Calculated properties

Compound  Symmetry  Method  Remark  Result
GaIn3As2NSb  Cm  SevenNet-0 (machine-learned potential)  -  highest zone-center phonon frequency of the computed cell 426.2 cm-1
Ti2CO  R3m  r²SCAN  without LO-TO splitting  top zone-centre optical mode 701 cm-1